{"formula": "Li2TiI6", "sg": "R-3, #148", "xc": "HSE06+D3", "lowest optical phonon at the zone centre (negative if imaginary) [cm⁻¹]": 46.73}
{"formula": "Ra2YMoO6", "sg": "Fm-3m, #225", "case": "(001) in-plane biaxial strain of +1.5%", "xc": "r2SCAN", "lowest optical phonon at the zone centre (negative if imaginary) [cm⁻¹]": 83.19}
{"formula": "ordered Zn0.5Hg0.5S", "sg": "Pmn21, #31", "case": "+1.5% biaxial strain parallel to (001), zero out-of-plane strain", "xc": "HSE06", "lowest optical phonon at the zone centre (negative if imaginary) [cm⁻¹]": 25.16}
{"formula": "Ra2YSbO6", "sg": "Fm-3m", "xc": "r2SCAN", "lowest optical phonon at the zone centre (negative if imaginary) [cm⁻¹]": 89.55, "mean electronic relative permittivity": 4.031, "long-wavelength refractive index (mean over directions)": 2.008, "birefringence (extraordinary less ordinary index)": 0.000}
{"formula": "CsBiIn2Br6", "sg": "R3, #146", "xc": "WC", "lowest optical phonon at the zone centre (negative if imaginary) [cm⁻¹]": 27.30}
{"formula": "Zr2AuP", "sg": "Amm2", "xc": "PBEsol", "lowest optical phonon at the zone centre (negative if imaginary) [cm⁻¹]": 106.0, "electron-phonon coupling constant λ": 0.763, "electrons' mean free path at 300 K [nm]": 2.353}
{"formula": "CaZr2Ni2", "sg": "I4/mmm, #139", "case": "lattice fixed to that of CaZr2Ir2", "xc": "HSE06", "lowest optical phonon at the zone centre (negative if imaginary) [cm⁻¹]": 94.85}
{"formula": "RbAgTl2BrCl3", "sg": "Pm", "xc": "PBEsol", "lowest optical phonon at the zone centre (negative if imaginary) [cm⁻¹]": 22.75, "mean electronic relative permittivity": 3.965, "long-wavelength refractive index (mean over directions)": 1.991}
{"formula": "PbLaAgSeTe2", "sg": "Cmcm, #63", "xc": "r2SCAN", "lowest optical phonon at the zone centre (negative if imaginary) [cm⁻¹]": -31.62}
{"formula": "cubic AlN", "sg": "F-43m, #216", "case": "shear strain of +3.6% between the [001] and [110] directions", "xc": "PBEsol", "lowest optical phonon at the zone centre (negative if imaginary) [cm⁻¹]": 636.0}
{"formula": "Sr3Au2Mg2P4", "sg": "P-3m1, #164", "xc": "r2SCAN", "lowest optical phonon at the zone centre (negative if imaginary) [cm⁻¹]": 46.52}
{"formula": "Ca4ZnIn", "sg": "P4/mmm", "xc": "PBEsol", "lowest optical phonon at the zone centre (negative if imaginary) [cm⁻¹]": 50.23, "resistivity from phonons at 300 K (in the basal plane) [μΩ cm]": 36.17, "resistivity from phonons at 300 K (along c) [μΩ cm]": 25.98, "electron-phonon coupling constant λ": 0.429, "electrons' mean free path at 300 K [nm]": 6.247}
{"formula": "Pd2In3", "sg": "P-3m1, #164", "case": "-2.4% [0001] uniaxial strain", "xc": "HSE06", "lowest optical phonon at the zone centre (negative if imaginary) [cm⁻¹]": 87.72}
{"formula": "ZnGa2S2Te2", "sg": "C2, #5", "xc": "PBEsol", "lowest optical phonon at the zone centre (negative if imaginary) [cm⁻¹]": 65.00}
{"formula": "LuMoO4Br", "sg": "P-1, #2", "case": "+1.6% strain along [001], no Poisson relaxation", "xc": "HSE06", "lowest optical phonon at the zone centre (negative if imaginary) [cm⁻¹]": 52.91}
{"formula": "Cl", "sg": "P21/c, #14", "case": "at a pressure of 4.5 GPa", "xc": "BEEF-vdW", "lowest optical phonon at the zone centre (negative if imaginary) [cm⁻¹]": 91.53}
{"formula": "ScMoN3", "sg": "Ama2, #40", "case": "(100) in-plane biaxial strain of +3%", "xc": "r2SCAN", "lowest optical phonon at the zone centre (negative if imaginary) [cm⁻¹]": 53.30}
{"formula": "VMnAl2", "sg": "F-43m", "xc": "HISS", "lowest optical phonon at the zone centre (negative if imaginary) [cm⁻¹]": 136.6}
{"formula": "ordered AlSb0.75As0.25", "sg": "R-3m, #166", "xc": "SOGGA", "lowest optical phonon at the zone centre (negative if imaginary) [cm⁻¹]": 63.51}
{"formula": "ordered Cs0.5Rb1.5S", "sg": "P-4m2, #115", "xc": "HSE06", "lowest optical phonon at the zone centre (negative if imaginary) [cm⁻¹]": 40.84}
{"formula": "BaPtZn", "sg": "P-6m2, #187", "xc": "BLYP", "lowest optical phonon at the zone centre (negative if imaginary) [cm⁻¹]": 67.86}
{"formula": "CuNi4Al5", "sg": "P4/mmm", "xc": "PBEsol", "lowest optical phonon at the zone centre (negative if imaginary) [cm⁻¹]": 96.39, "resistivity from phonons at 300 K (in the basal plane) [μΩ cm]": 6.308, "resistivity from phonons at 300 K (along c) [μΩ cm]": 8.118, "electron-phonon coupling constant λ": 0.263, "electrons' mean free path at 300 K [nm]": 17.43}
{"formula": "ordered FrBa0.5Sr0.5F3", "sg": "Fm-3m, #225", "xc": "HSE06", "lowest optical phonon at the zone centre (negative if imaginary) [cm⁻¹]": -62.63}
{"formula": "TeSe2", "sg": "C2", "xc": "r2SCAN+D3(BJ)", "lowest optical phonon at the zone centre (negative if imaginary) [cm⁻¹]": 103.1}
{"formula": "ordered Ta0.75Nb0.25Rh", "sg": "I4/mmm, #139", "xc": "PET-OMat-S (machine-learned potential)", "lowest optical phonon at the zone centre (negative if imaginary) [cm⁻¹]": 61.91}
{"formula": "Mn3Mo", "sg": "Immm", "xc": "r2SCAN", "remark": "doubtful", "lowest optical phonon at the zone centre (negative if imaginary) [cm⁻¹]": 122.3}
{"formula": "Mg2NiCu3", "sg": "R-3m", "xc": "HSE06", "lowest optical phonon at the zone centre (negative if imaginary) [cm⁻¹]": 88.46}
{"formula": "ScAsO3", "sg": "R3m, #160", "xc": "r2SCAN+D3(BJ)-ATM", "lowest optical phonon at the zone centre (negative if imaginary) [cm⁻¹]": 180.6, "mean electronic relative permittivity": 3.764, "long-wavelength refractive index (mean over directions)": 1.940, "birefringence (extraordinary less ordinary index)": -0.127}
{"formula": "infinite-layer SrCuO2", "sg": "P4/mmm, #123", "case": "(001) in-plane biaxial strain of -1.6%", "xc": "HSE06", "lowest optical phonon at the zone centre (negative if imaginary) [cm⁻¹]": 156.6}
{"formula": "InAu2Bi", "sg": "Pmmn, #59", "xc": "PBEsol", "lowest optical phonon at the zone centre (negative if imaginary) [cm⁻¹]": 24.39}
{"formula": "MgNi2Al", "sg": "P4/mmm, #123", "xc": "HISS", "lowest optical phonon at the zone centre (negative if imaginary) [cm⁻¹]": 165.4}
{"formula": "Cd2Sc2O5", "sg": "R3m, #160", "xc": "r2SCAN", "lowest optical phonon at the zone centre (negative if imaginary) [cm⁻¹]": 42.29}